r²SCAN+rVV10 predicts that AsFeHLiO₅ (space group P1̄) has a total magnetic moment per atom of 0.0 μB/atom.